{"compound": "ordered Sn0.75Ge0.25O2", "space_group": "Pmmm", "system": "substitutional Al on the Sn site (site 1 of 3), sublattice concentration 1/6", "method": "PBEsol", "substitutional energy [eV]": -1.30}
{"compound": "YScGeSiO7", "space_group": "P1", "method": "r2SCAN", "formation energy [eV atom⁻¹]": -3.14}